Calculated properties

Formula; Space group; Case; Method; Remark; Result
Ta3Ti3Ge2Si; P-62m; -; HSE06; -; density of states N(E) averaged over approximately E_F ± 0.2 eV 0.398 states/eV per atom
HgZn3S4; Cm; -; HSE06; -; V/N 21.4 Å3/atom
AgIn; P6_3/mmc; -; SCAN+rVV10; -; V/N 22.2 Å3/atom
Mo6PtCu; Pm-3; -; BEEF-vdW; -; density of states N(E) averaged over approximately E_F ± 0.2 eV 0.912 states/eV per atom
Sc2GaN3; Immm; -; PBEsol; -; elastic-constant Debye temperature T_D 740.1 K
ZnAlGaSe4; I-4; -; PBEsol; -; V/N 23.6 Å3/atom
Pb5Se3Te2; Immm; at 1 GPa; r²SCAN+rVV10; -; V/N 30.4 Å3/atom
Ca4Mg4SeSTe6; Pm; -; optB86b-vdW; doubtful: it includes the strain energy of another functional's geometry; ΔE_f -1.29 eV/atom
B2 CoAl; Pm-3m; +3% biaxial strain in the (111) plane; HSE06; without LO-TO splitting; highest-frequency Γ mode without LO–TO splitting 353 cm⁻¹
Ca2OTe; I-42d; -; LDA; -; V/N 22.7 Å3/atom
Li3TaSe2Te2; Cmm2; +1.5% uniaxial strain along [010], other dimensions held; r2SCAN; -; static dielectric constant ε_0 4.5
W2OF8; C2/m; +1.2% biaxial strain in the (001) plane; rVV10; without LO-TO splitting; highest-frequency Γ mode without LO–TO splitting 804 cm⁻¹
TiSTe; P-3m1; -; r²SCAN+rVV10; -; "a-axis length 3.561 Å; lattice constant c 12.50 Å; mass density 5.020 g cm⁻³; avg. NN distance r_NN 2.598 Å; minimum first-shell distance around S 2.461 Å; longest S–X distance (X = first-shell neighbor) 2.461 Å"
B2Al2N3As; Cmm2; -; PBEsol; -; lowest Γ-point phonon frequency excluding acoustic modes (imaginary reported as negative) -296.5 cm⁻¹
NiCo2Ga3; P4/mmm; -; PET-OMat-S (machine-learned potential); -; ΔE_f -0.29 eV/atom
Hf3TiCN3; Pm-3m; -; r2SCAN; -; "density of states N(E) averaged over approximately E_F ± 0.2 eV 0.352 states/eV per atom; G_Hill 190.5 GPa; VRH Young's modulus 465.4 GPa; C11 577.8 GPa; C12 129.1 GPa; C44 170.7 GPa"